{"compound": "the gas-phase dissociative ionization e⁻ + Co(CO) → Co + CO⁺ + 2 e⁻", "method": "CCSD(T)//ωB97X-D3(BJ)", "remark": "not checked against measurements", "thermodynamic threshold energy at 0 K [eV]": 15.32}
{"compound": "Ge_Ir substitutional defect in the outermost plane of the stepped Ir(211) facet", "method": "BEEF-vdW on rescaled rev-vdW-DF2 geometries", "remark": "the same calculation in rev-vdW-DF2 missed its lab check on pure metals", "E_f(Ge_Ir) with respect to solid Ge and Ir [eV]": -1.79, "segregation energy relative to the equivalent site 4.6 Å below the surface (negative if this site is favored) [eV]": -2.35}
{"compound": "cubic diamond (C)", "system": "substitutional bismuth (Bi_C)", "method": "DD-RSH-CAM", "remark": "spin-orbit coupling matters here, and is left out; not converged with the cell's size; this method missed its lab check", "E(+1/0) - E_VBM [eV]": 4.74, "donor ionization energy (+1/0) [eV]": 0.82, "acceptor ionization energy (0/−1) [eV]": 5.44, "E_CBM - E(0/−1) [eV]": 0.12}
{"compound": "Zr", "space_group": "P63/mmc", "system": "Al on Zr's site at the I2 stacking fault on (0001)", "method": "DFT (r2SCAN)", "remark": "this method missed its lab check", "Δγ per 1% of sites (dilute random solution estimate) [mJ/m²]": -14.4}
{"compound": "free-standing (110) slab of monoclinic (P21/c) Hf0.5Zr0.5O2 with 8 cation layers", "system": "alternating Hf and Zr planes, bare surfaces", "method": "one-shot HSE06 on r²SCAN+rVV10 orbitals and geometries", "remark": "not checked against measurements; the k-mesh can miss a band edge", "E_vac − E_CBM(bulk) at the surface with the higher vacuum level [eV]": 1.38, "bulk-based EA of the surface with the lower E_vac [eV]": 1.34}
{"compound": "clean Si(100)-p(2×2) surface with asymmetric dimers", "system": "Si atom (in C3H9Si; bonded to 3 C, and to Si of the surface) of reacted SiMe3F (split into C3H9Si (on Si) and F (on Si)), at a coverage of 0.85/nm²", "method": "PBEsol ΔSCF on r²SCAN+rVV10 geometries", "remark": "not checked against measurements; other products may be lower", "core-level Si 2p3/2 binding-energy shift (relative to Si bonded to F and 3 C in gaseous SiMe3F) [eV]": -2.20}
{"compound": "gas-phase reaction AsMe2 → AsMe + Me", "method": "CCSD(T)//PBE0-D3(BJ)", "bond strength as the dissociation enthalpy at T = 298 K [kJ/mol]": 245.7}
{"compound": "wurtzite GaN", "space_group": "P63mc", "system": "Sc on Ga's site next to a vacancy of Ga, net spin 2 μB at charge -1 and 1 μB at charge -2", "method": "DFT (r2SCAN)", "remark": "such energies were too low in their lab check", "vertical emission energy for radiative electron capture at charge state -1 [eV]": 0.66, "vertical defect-to-conduction-band transition energy, initial charge -2 [eV]": 1.43, "vertical emission energy for radiative capture of a hole by the defect in charge state -2 [eV]": 0.93, "vertical optical ionization energy, hole to the valence band, initial charge state -1 [eV]": 1.70}
{"compound": "an O vacancy near the interface of amorphous Al2O3 on amorphous InGa3Zn2O8", "system": "2.3 Å into the amorphous InGa3Zn2O8 from interface 2, total charge +1, reaction: H in the O vacancy → the vacancy + H on a nearby anion", "method": "HISS", "remark": "one path at one site in one model; not checked against measurements", "forward reaction barrier [eV]": 1.58}
{"compound": "gas-phase dissociation ZnF(acac)⁺ → ZnF⁺ + acac", "system": "acac: acetylacetonato", "method": "ωB97M-V//ωB97X-D3(BJ)", "remark": "not checked against measurements", "dissociation energy at 0 K [eV]": 4.64}
{"compound": "interstitial H near the SiO2/Si0.5Ge0.5(001) interface, with the Si0.5Ge0.5 strained to Si", "system": "within amorphous SiO2, 1.8 Å off interface 1, attached to 1 Si in charge state q = +1, to 1 Si in charge state q = -1", "method": "hybrid DFT (HSE06)", "remark": "one site in one model; this method missed its lab check", "energy of the 0/-1 transition level relative to the valence-band edge of Si0.5Ge0.5 [eV]": 0.34, "E_C − E_t (0/-1, Si0.5Ge0.5) [eV]": 0.39, "defect level (0/-1) above E_V of a-SiO2 [eV]": 4.44, "trap depth below the conduction band of amorphous SiO2, 0/-1 transition [eV]": 3.03}
{"compound": "gas-phase dissociative ionization e⁻ + Htriaz → (CH3)2CHNHNNC(CH3)2⁺ + H + 2 e⁻", "system": "parent molecule: 1,3-diisopropyltriazene", "method": "r²SCAN-D4//ωB97X-D3(BJ)", "thermodynamic threshold energy at 0 K [eV]": 9.13}
{"compound": "bare α-Al2O3(0001)", "system": "recoil ejection of O from the surface, kick 25° from the outward normal at a random open azimuth to the O atom, which has 3 O-Al bonds to the surface and lies 0.14 Å below the highest atom, 1.37 nm² cell at 0 K, one trajectory after a recoil of 14.09 eV", "method": "r²SCAN molecular dynamics", "outward normal displacement of O at t = 4.92 fs [Å]": 0.57, "outward normal displacement of O at t = 9.47 fs [Å]": 1.06, "outward normal displacement of O at t = 14.58 fs [Å]": 1.54, "outward normal displacement of O at t = 20.47 fs [Å]": 2.02, "outward normal displacement of O at t = 28.18 fs [Å]": 2.57, "outward normal displacement of O at t = 35.47 fs [Å]": 3.03}
{"compound": "scission of surface-bound SiClCH3 into surface-bound CH3 and SiCl on Ni(111)", "method": "r²SCAN+rVV10//rev-vdW-DF2", "remark": "the same calculation in rev-vdW-DF2 missed its lab check", "activation energy from the adsorbed reactant [eV]": 0.91}
{"compound": "CCCCC* → CCCC* + C* on the Si-terminated (011) surface of MnP-type RhSi (b < a < c)", "method": "RPBE//rev-vdW-DF2", "activation energy from the adsorbed reactant [eV]": 1.79}
{"compound": "N_O defect in a-Ga-Zn-O (Ga/Zn = 2/1)", "system": "at an O site with original Ga–O bond lengths of 1.86, 1.92 and 2.02 Å", "method": "DD-PBE0", "remark": "a learned potential made the glass; not checked against measurements, and a related check on crystals missed; one site in one model; includes a lasting rearrangement of the glass", "E_CBM - E(+1/−1) [eV]": 2.08, "E(+1/−1) - E_VBM [eV]": 2.01}